Computed values

## SiHI3 (No. 173), under 2 GPa
r²SCAN+D3(BJ) results
atomic volume: 30.8 Å^3/atom

## SnSi4C7 (No. 38), lattice parameters set to GeSi4C7 values
mBEEF results
N(E) within ~0.4 eV of EF: 0.175 states/eV per atom